* MgZrPd2 (space group Fm-3m), (110) surface, 4.6 Å film: rVV10 (remark: doubtful: it includes the strain energy of another functional's geometry) γ_surf 1.46 J m⁻²